DFT results

1. tetragonal Ca2SiTe4 in I-42m: LDA harmonic mean of the directional hole effective masses 0.925 m_0
2. monoclinic beryllium cadmium zinc telluride BeCdZn2Te4 in Cm: GLLB-SC harmonic mean of the directional hole effective masses 0.268 m_0
3. Ba5CaSr2Ta4O18 in P-6: GGA-PBEsol (remark: doubtful) harmonic mean of the directional hole effective masses 6.611 m_0
4. tetragonal KNa2AsS4 in I-42m: GGA-PBEsol harmonic mean of the directional hole effective masses 1.597 m_0, c11 49.83 GPa, c12 15.53 GPa, c13 14.38 GPa, c33 26.37 GPa, c44 8.89 GPa
5. orthorhombic MgCu2SiS2Se2 in Fmm2: optB88-vdW harmonic mean of the directional hole effective masses 0.487 m_0
6. trigonal potassium sodium zinc arsenide KNaZn2As2 in P-3m1: r²SCAN harmonic mean of the directional hole effective masses 0.146 m_0
7. monoclinic CuAlSeS in Cc: LDA harmonic mean of the directional hole effective masses 0.434 m_0, highest Γ-point phonon frequency of the simulation cell 431.8 1/cm, ΔH_mix relative to CuAlSe2 (I-42d) and CuAlS2 (I-42d) 4.773 meV atom⁻¹
8. trigonal Sn3As2S6 in P-3: r²SCAN harmonic mean of the directional hole effective masses 0.234 m_0, G_H 12.64 GPa, Young's modulus E in the Hill approximation 33.63 GPa, c11 47.34 GPa, c12 27.09 GPa, c13 23.91 GPa
9. tetragonal barium scandium tantalum oxide Ba2ScTaO6 in P4/mmm: r²SCAN (remark: doubtful) harmonic mean of the directional hole effective masses 0.836 m_0
10. rhombohedral CuSiAsS in R3m: LDA (remark: doubtful: the gap is so narrow that the bands may be inverted) harmonic mean of the directional hole effective masses 0.308 m_0
11. rhombohedral sodium iridium selenide NaIrSe2 in R3m: r²SCAN harmonic mean of the directional hole effective masses 1.032 m_0
12. tetragonal ordered Sr0.5Ca0.5S3 in P-4: optB88-vdW (remark: doubtful) harmonic mean of the directional hole effective masses 1.291 m_0
13. triclinic magnesium zinc cadmium selenide Mg2Zn3CdSe6 in P1: GGA-PBEsol harmonic mean of the directional hole effective masses 0.371 m_0, G_H 19.74 GPa, Young's modulus E in the Hill approximation 52.98 GPa, highest Γ-point phonon frequency of the simulation cell 285.1 1/cm, ΔH_mix relative to MgZn2Se3 (Cmc21) and MgCd2Se3 (Cmc21) 3.115 meV atom⁻¹, ν (Hill average) 0.342
14. monoclinic Y4Se3STe2 in C2: TASK (remark: doubtful) harmonic mean of the directional hole effective masses 0.464 m_0
15. Ca2SiO4 in Fddd: r2SCAN+D4 (remark: doubtful) harmonic mean of the directional hole effective masses 1.643 m_0
16. orthorhombic Na2Be2AsP in Imma: r2SCAN-L harmonic mean of the directional hole effective masses 0.370 m_0, ΔH_mix relative to NaBeP (P4/nmm) and NaBeAs (P4/nmm) 1.079 meV atom⁻¹
17. cubic Sr2NF in Fd-3m: r2SCAN+D3(BJ)-ATM (remark: doubtful) harmonic mean of the directional hole effective masses 5.522 m_0
18. RbMg4Sb3 in P4/mmm: TASK harmonic mean of the directional hole effective masses 0.600 m_0
19. Sr3As2 in P-3m1: GGA-PBEsol harmonic mean of the directional hole effective masses 0.253 m_0, G_H 17.29 GPa, Young's modulus E in the Hill approximation 44.69 GPa, c11 67.58 GPa, c12 30.91 GPa
20. orthorhombic In2Al2As3Sb in Amm2: mBEEF (remark: doubtful: the gap is so narrow that the bands may be inverted) harmonic mean of the directional hole effective masses 0.138 m_0
21. trigonal BTeF in P3m1: HSE06+D3(BJ) (remark: doubtful) harmonic mean of the directional hole effective masses 0.264 m_0
22. monoclinic mercury vanadium oxide Hg2V2O7 in C2/m: optB88-vdW harmonic mean of the directional hole effective masses 1.614 m_0
23. monoclinic TlMgAlI2Br4 in C2: r²SCAN (remark: doubtful) harmonic mean of the directional hole effective masses 0.944 m_0
24. trigonal Al2GaP3Ge3S3 in P31m: LDA harmonic mean of the directional hole effective masses 0.312 m_0, ΔH_mix relative to AlPGeS (P3m1) and GaPGeS (P3m1) -2.711 meV atom⁻¹, highest Γ-point phonon frequency of the simulation cell 441.9 1/cm